DFT results

## H/Si(100)-(2×1) (1 H per dimer atom) + HF (3.4 nm⁻²), recoil ejection of SiF3 from the surface, kick along the outward normal to the group SiF3 as a whole, which has 1 Si-Si bond to the surface and whose Si lies 1.08 Å below the highest atom, 1.18 nm² cell at 0 K, one trajectory after a recoil of 4.776 eV
r2SCAN molecular dynamics results
maximum restoring force on SiF3: 2.31 eV/Å
SiF3 height relative to its initial position at maximum force: 0.86 Å
polar emission angle of SiF3 on clearing the surface: 21 °
in-plane translational energy of SiF3 on leaving the surface: 0.02 eV
rovibrational kinetic energy of SiF3 as it clears the surface: 0.12 eV
instantaneous kinetic energy of the substrate atoms as the SiF3 breaks clear: 0.67 eV